bilayer-stepped 4H-SiC(000-1), otherwise H-saturated, reaction GeH4(g) → GeH3* + H* (dissociative adsorption; GeH3 goes to the C atom and H to the Si atom) at an atom of a step's edge and a top atom bonded to it (bare Si and bare C), lateral cell area of 2.62 nm²; r2SCAN+rVV10 (remark: not checked against measurements); adsorption energy before reaction (negative if bound) -0.37 eV; reaction energy (from the separated reactants to the product) -2.89 eV
2×1-reconstructed clean Si(001), reaction Si2H6(g) → Si2H5* + H* (dissociative adsorption; Si2H5 goes to the Si atom and H to the As atom) at the two atoms of one dimer (bare Si and bare As), lateral cell area of 2.36 nm²; rev-vdW-DF2//r2SCAN+rVV10 (remark: not checked against measurements); adsorption energy before reaction (negative if bound) -0.62 eV
α-cristobalite SiO2(101) surface with a single-silanol density of 4.9 nm⁻², reaction O-H* + SiH4 → O-SiH3* + H2 (first ligand exchange), lateral cell area of 1.63 nm²; HSE06-D3(BJ)//r2SCAN+rVV10 (remark: not checked against measurements); adsorption energy before reaction (negative if bound) -0.27 eV; reaction energy (from the separated reactants to the separated products) -0.85 eV; reaction energy (from the separated reactants to the adsorbed products, before desorption) -0.93 eV; desorption energy of the gaseous product 0.08 eV
adsorbate-free β-Si3N4(10-10), etch step *NH + HBr(g) → Br (on 1 Si) + *NH-H (HBr splitting its H-Br bond; once the site has reacted with 1 HBr), 1.32 nm² slab model; rev-vdW-DF2//r2SCAN+rVV10 (remark: not checked against measurements); adsorption energy before reaction (negative if bound) -0.47 eV
Si(001)-(2×1):H, reaction SiH3(g) + H* → SiH4(g) (abstraction by a radical) at a surface Si atom, lateral cell area of 2.36 nm²; rev-vdW-DF2//r2SCAN+rVV10 (remark: not checked against measurements); adsorption energy before reaction (negative if bound) -0.22 eV; reaction energy (from the separated reactants to the separated products) -0.53 eV; reaction energy (from the separated reactants to the adsorbed products, before desorption) -0.76 eV; desorption energy of the gaseous product 0.23 eV
ZrF4(100) in the β phase, ligand transfer F* + Hacac → acac* + HF, which hands acac to a top Zr atom (originally bonded to 6 F), A = 1.54 nm² per surface cell; HSE06-D3(BJ)//r2SCAN+rVV10 (remark: not checked against measurements); adsorption energy before reaction (negative if bound) -1.74 eV; reaction energy (from the separated reactants to the separated products) -0.99 eV; reaction energy (from the separated reactants to the adsorbed products, before desorption) -1.31 eV; desorption energy of the gaseous product 0.32 eV; reaction energy (from the separated reactants to the separated products, in the surface's lowest form found) -1.10 eV
otherwise H-terminated Si(001)-(2×1), reaction Si3H8(g) → SiH(SiH3)2* + H* (dissociative adsorption) at the two atoms of one dimer (bare Ge and bare Ge), lateral cell area of 2.36 nm²; HSE06-D3(BJ)//r2SCAN+rVV10 (remark: not checked against measurements); adsorption energy before reaction (negative if bound) -0.74 eV; reaction energy (from the separated reactants to the product) -2.34 eV
Pt(111), with a quarter layer of O in fcc hollows (2×2), reaction Ru(dmbd)(CO)3 → C9H9O3Ru* + H* (dissociative adsorption; dmbd = 2,3-dimethylbutadiene), 1.07 nm² cell; r2SCAN+rVV10 (remark: not checked against measurements); adsorption energy before reaction (negative if bound) -1.73 eV